DFT results

SrAl$_2$SnO$_6$ (space group R32, No. 155) by PBE -> CBM effective mass 0.24 m₀
B6AlSb7 (space group Cm) by PBE -> formation energy from the elements 0.38 eV per atom
Ni$_2$Cu$_2$N (space group P4/mmm, No. 123) by SevenNet-0 (machine-learned potential) -> lowest zone-center optical phonon frequency (negative if imaginary) 94.46 cm⁻¹
GeSi$_2$N$_4$ (space group R3m, No. 160), uniaxially strained by -3% along [0001] by PBE -> volume 8.8 A^3/atom